Simulation summary

## SrPb(CO3)2 (R3m, no. 160)
at 0 K, PBEsol results
largest clamped electro-optic coefficient: 7.73 pm/V
maximum clamped electro-optic figure of merit n³r: 61.6 pm/V
max. n³r^S/ε (ε parallel to the field): 3.40 pm/V